{"formula": "beta-Si3N4", "sg": "P63/m", "case": "P on N's site, 6h N site, charge +1, 1 unpaired electron", "xc": "DFT-r2SCAN", "distance from P to Si (the 2 nearest Si) [Å]": 2.10, "stretching force constant between P and Si (the 2 nearest Si) [eV/Å²]": 17.4, "distance from P to Si (the 3rd nearest Si) [Å]": 2.15, "stretching force constant between P and Si (the 3rd nearest Si) [eV/Å²]": 12.7}